First-principles data

PBEsol predicts that monoclinic AlB<sub>3</sub>N<sub>4</sub> [Pm, no. 6] has a computed E<sub>g</sub>^dir of 3.534 eV. PBE+U predicts that cubic CrInTl<sub>2</sub>F<sub>6</sub> [Fm-3m, no. 225] has a cell length a of 9.076 Å.